| Compound | Space group | Case | Functional | Work function [eV] |
|---|---|---|---|---|
| (101̄1) Hf₂AlN surface | R3̄m | Al termination above Hf | r2SCAN | 3.91 |
| (010) Ca₃Cu₄Si₄ surface | Immm | Ca₃Cu₄Si₄ termination above Ca₃Cu₄Si₄ | r2SCAN | 3.92 |
| (0001) MnPd₅ surface | P6̄2m | 3 Pd termination above MnPd₂ | r2SCAN | 5.17 |
| (022̄1) Cu₃VTe₃S surface | R3m | V termination above TeS | r2SCAN | 4.34 |
| (111) YMgCu₄ surface | F4̄3m | half a plane of Mg termination above 3 Cu | r2SCAN | 3.48 |
| MoCo2B4 | Immm | (001) surface, ending in Co over B | r2SCAN | 5.04 |
| (110) Mo₃B₂ surface | P4/mbm | half a plane of B termination above Mo₂B₂ | r2SCAN | 5.04 |
| (0001) Pr₃TiSb₅ surface | P6₃/mcm | TiSb₂ termination above Pr₃Sb₃ | r2SCAN+rVV10 | 4.08 |